Simulation summary

Crystal; Space group; Case; Method; Remark; Result; observed
LuH2O2Cl; Pnma, orthorhombic; -; DD-RSH-CAM; -; "calculated widest gap near the Fermi level 8.245 eV; calculated gap between filled and empty levels 8.245 eV"; -
VMoO5; P4/n; Cr substituting for V, 1 in 4; HSE06; doubtful; calculated widest gap near the Fermi level 2.091 eV; undoped VMoO5 (P4/n): optical gap 0.9 eV (direct allowed plot, lower of two edges, photoacoustic spectroscopy)
TiCuNiAl; F-43m; -; MACE-MPA-0 (machine-learned potential); -; energy of mixing from TiCu2Al and TiNi2Al in the Fm-3m structure -2.210 meV/atom; -
ZrScSr2O6; P2_1/c, monoclinic; neutral vacancy on the Zr sublattice (VZr), 40-atom cell, from the pure elements; SOGGA; doubtful: it includes the strain energy of another functional's geometry; defect formation energy 17.10 eV; -
ZrTiSn; P-62m; -; WC; -; density of states within about 0.4 eV of the Fermi level 0.810 states/eV per atom; -
Ti3HfSi2C6; P3m1, trigonal; Ta atom occupying a Hf lattice site (TaHf), 1 in 4; HSE06; -; "calculated gap between filled and empty levels 0.000 eV; net spin moment of the cell 1 μB; largest spin moment on one atom 0.064 μB"; -
Co4Fe2CGe2 (101); I4/mmm, tetragonal; 16.5 Å film; r2SCAN; -; net moment 0.87 μB per atom; -
orthorhombic SnS; Pnma, orthorhombic; Pd atom occupying a Sn lattice site (PdSn), 1 in 16; PBE0; -; "calculated widest gap near the Fermi level 1.440 eV; calculated gap between filled and empty levels 1.440 eV"; undoped SnS (herzenbergite, Pnma): band gap 1.1 eV (indirect)
MoNb4HfN6; R3, rhombohedral; W atom occupying a Hf lattice site (WHf), 1 in 4; HSE06; -; substitution energy 3.56 eV; -
Al3GaMg2O8; R3m, rhombohedral; neutral Mg on the Al site (MgAl), 56-atom cell; PBEsol; -; "net spin moment of the cell 1 μB; largest spin moment on one atom 0.145 μB"; -
Ca3Au4Zn7; P-1; neutral Zn-on-Au antisite (5-fold site), 28-atom cell; r2SCAN+SOC; -; density of states within about 0.4 eV of the Fermi level 0.387 states/eV per atom; -
CaKAs; P4/nmm, tetragonal; neutral vacancy on the K sublattice (VK), 24-atom cell; HSE06; -; "calculated widest gap near the Fermi level 1.486 eV; calculated gap between filled and empty levels 0.376 eV; net spin moment of the cell 1 μB; largest spin moment on one atom 0.290 μB"; -